Calculated properties

[r2SCAN+U+rVV10] TiCl3 (P-1): G = 10.9 GPa, Young's modulus E = 27.3 GPa, Poisson's ratio = 0.25, density = 2.66 g/cm³, bulk modulus (K) = 16.9 GPa, universal anisotropy index A^U = 1.8 [measured: TiCl3 (hexagonal): density 2.64 g/cm³ (298 K)]
[r²SCAN] Sc₅Co₄Zn (P4/mmm, #123): G = 60.4 GPa, Young's modulus E = 149 GPa, Poisson's ratio = 0.23, density = 5.40 g/cm³, bulk modulus (K) = 93.6 GPa, universal anisotropy index A^U = 0.00